crystal & symmetry & theory & formation energy from the elements [eV atom⁻¹] \\
\hline
LiLaTi2O6 & R3 & r2SCAN+rVV10 & -3.36 \\
BeCuLi2 & F-43m & DFT-r2SCAN & 0.11 \\